DFT results

Ga₄Al₄As₆BiSb [Pm] by HSE06 (remark: doubtful: it includes the strain energy of another functional's geometry) → excess enthalpy over a mechanical mixture of R3m Ga₂Al₂As₃Sb and R3m Ga₂Al₂As₃Bi 3.000 meV per atom